Calculated properties

compound; space group; method; result
Eu3Mg2Cu2P4; P-3m1; MACE-MPA-0 (machine-learned potential); "second-order elastic constant C44 45.38 GPa; polycrystalline Poisson's ratio ν (Hill average) 0.226; longitudinal wave velocity of the polycrystalline aggregate 4.747 km/s; aggregate shear-wave velocity V_S 2.825 km/s; θ_D from the mean sound velocity 339.6 K"
NaZr₂BiTe₂; #166; MACE-MPA-0 (machine-learned potential); "second-order elastic constant C44 23.41 GPa; polycrystalline Poisson's ratio ν (Hill average) 0.319; longitudinal wave velocity of the polycrystalline aggregate 3.064 km/s; aggregate shear-wave velocity V_S 1.580 km/s; θ_D from the mean sound velocity 173.0 K"
Zr₄Ta₄CuAu₃; #107; MACE-MPA-0 (machine-learned potential); "second-order elastic constant C44 59.75 GPa; polycrystalline Poisson's ratio ν (Hill average) 0.351; longitudinal wave velocity of the polycrystalline aggregate 4.051 km/s; aggregate shear-wave velocity V_S 1.943 km/s; θ_D from the mean sound velocity 243.5 K"
HgSnN₂; #122; PBEsol; "second-order elastic constant C44 58.87 GPa; polycrystalline Poisson's ratio ν (Hill average) 0.354; longitudinal wave velocity of the polycrystalline aggregate 4.467 km/s; aggregate shear-wave velocity V_S 2.125 km/s; θ_D from the mean sound velocity 282.5 K"
Ca3Al4Cd2; P-62m; MACE-MPA-0 (machine-learned potential); "second-order elastic constant C44 30.74 GPa; polycrystalline Poisson's ratio ν (Hill average) 0.283; longitudinal wave velocity of the polycrystalline aggregate 4.290 km/s; aggregate shear-wave velocity V_S 2.358 km/s; θ_D from the mean sound velocity 272.4 K"
GeSi9; R3m; PET-OMat-S (machine-learned potential); "second-order elastic constant C44 52.92 GPa; polycrystalline Poisson's ratio ν (Hill average) 0.216; Vickers hardness (empirical model) 8.889 GPa; longitudinal wave velocity of the polycrystalline aggregate 7.891 km/s; aggregate shear-wave velocity V_S 4.749 km/s; θ_D from the mean sound velocity 569.5 K"
La₂W₄Pb₂SiGeC₂; #107; MACE-MPA-0 (machine-learned potential); "second-order elastic constant C44 56.14 GPa; highest Γ-point phonon frequency of the simulation cell 696.9 cm-1; mixing energy relative to La₂W₄SiGe₃C₂ and La₂W₄Pb₃SiC₂ in the I4mm structure -29.77 meV atom⁻¹; polycrystalline Poisson's ratio ν (Hill average) 0.308; longitudinal wave velocity of the polycrystalline aggregate 4.583 km/s; aggregate shear-wave velocity V_S 2.415 km/s"
Pb₃ZnS₄; #123; PBEsol; "second-order elastic constant C44 12.92 GPa; polycrystalline Poisson's ratio ν (Hill average) 0.295; longitudinal wave velocity of the polycrystalline aggregate 3.549 km/s; aggregate shear-wave velocity V_S 1.912 km/s; θ_D from the mean sound velocity 221.0 K"
PdNi₂Al; #123; EAM (force field); "second-order elastic constant C44 57.72 GPa; polycrystalline Poisson's ratio ν (Hill average) 0.341; longitudinal wave velocity of the polycrystalline aggregate 4.386 km/s; aggregate shear-wave velocity V_S 2.156 km/s; θ_D from the mean sound velocity 302.4 K"
TaRu₂; #187; PET-OMAD-S (machine-learned potential); "second-order elastic constant C44 36.23 GPa; polycrystalline Poisson's ratio ν (Hill average) 0.399; longitudinal wave velocity of the polycrystalline aggregate 4.839 km/s; aggregate shear-wave velocity V_S 1.988 km/s; θ_D from the mean sound velocity 273.2 K"
BaHfAs₂O₈; #147; MACE-MPA-0+D3(BJ) (machine-learned potential); "second-order elastic constant C44 29.03 GPa; polycrystalline Poisson's ratio ν (Hill average) 0.230; longitudinal wave velocity of the polycrystalline aggregate 3.658 km/s; aggregate shear-wave velocity V_S 2.167 km/s; θ_D from the mean sound velocity 286.4 K"
W₂GaC; #160; SevenNet-0 (machine-learned potential); "second-order elastic constant C44 31.19 GPa; polycrystalline Poisson's ratio ν (Hill average) 0.387; longitudinal wave velocity of the polycrystalline aggregate 4.334 km/s; aggregate shear-wave velocity V_S 1.858 km/s; θ_D from the mean sound velocity 263.1 K"